First-principles data

ωB97M-V/SMD//B3LYP-D4 gives the third transition state in the aqueous cleavage of the Si-Si bond of SiH(OH)-SiH2 in the ring SiH(OH)(SiH2)4 (a cluster model of amorphous silicon) by F⁻ (3 further explicit waters, etchant at 1 mol/L, associative path; at this point: H transfer) an IAO atomic charge at the Si centre of 1.27 e and a net atomic charge of the leaving Si from IAO population analysis of -0.15 e.
ωB97M-V/SMD//B3LYP-D4 gives the third transition state of the Si-Sn bond rupture mechanism in the wet etching of SiGeSn by aqueous OH⁻ (cluster model SiF$_{3}$-SnH$_{3}$) (3 further explicit waters, etchant at 1 mol/L, associative path; at this point: Si-O forms) an IAO atomic charge at the Si centre of 2.11 e, a net atomic charge of the leaving Sn from IAO population analysis of -0.18 e and a Wiberg bond index of the forming Si–O bond of 0.04.
ωB97M-V/SMD//B3LYP-D4 predicts that the fourth intermediate in the aqueous cleavage of the Si-H bond of Si(SiH3)(NH2)(OH)-H (a cluster model of silicon with nitrogen) by F⁻ (3 further explicit waters, etchant at 1 mol/L, associative path; at this point: with the bond broken and a new group on the center) has an IAO atomic charge at the Si centre of 1.54 e, a net atomic charge of the leaving H from IAO population analysis of -0.56 e and a WBI of the newly formed Si–F bond of 0.47.
ωB97M-V/SMD//B3LYP-D4 predicts that the second intermediate in the aqueous cleavage of the Si-Si bond of SiH2(OH)-Si(SiH3)3 (a cluster model of silicon) by F⁻ (3 further explicit waters, etchant at 1 mol/L, associative path; at this point: with the bond broken and a new group on the center) has an IAO atomic charge at the Si centre of 1.44 e, a net atomic charge of the leaving Si from IAO population analysis of -0.52 e and a WBI of the newly formed Si–F bond of 0.60.
ωB97M-V/SMD//B3LYP-D4 predicts that the fourth transition state in the aqueous cleavage of the Si-O bond of SiF3-OSiF3 (a cluster model of SiO2) by HF with H3O⁺ (3 further explicit waters, etchant at 1 mol/L, its parts already together, associative path; at this point: Si-O breaks) has an IAO atomic charge at the Si centre of 2.10 e and a net atomic charge of the leaving O from IAO population analysis of -0.91 e.
ωB97M-V/SMD//B3LYP-D4 gives the third transition state (TS3) in the mechanism by which HF breaks the Si–Ge bond of Si(GeH$_{3}$)$_{2}$(OH)-GeH$_{3}$ (a cluster representing SiGe) in water (3 further explicit waters, etchant at 1 mol/L, associative path; at this point: 2 H transfers) an IAO atomic charge at the Si centre of 1.18 e and a net atomic charge of the leaving Ge from IAO population analysis of -0.13 e.
ωB97M-V/SMD//B3LYP-D4 gives the third transition state in the aqueous cleavage of the Si-Ge bond of SiH(GeH3)2-GeH3 (a cluster model of SiGe) by water (3 further explicit waters, in pure water, associative path; at this point: 2 H transfers) an IAO atomic charge at the Si centre of 0.75 e and a net atomic charge of the leaving Ge from IAO population analysis of -0.10 e.
ωB97M-V/SMD//B3LYP-D4 predicts that the third transition state in the aqueous cleavage of the Si-Si bond of Si(GeH3)2(OH)-SiH3 (a cluster model of SiGe) by F⁻ (3 further explicit waters, etchant at 1 mol/L, associative path; at this point: H transfer) has an IAO atomic charge at the Si centre of 1.17 e and a net atomic charge of the leaving Si from IAO population analysis of -0.09 e.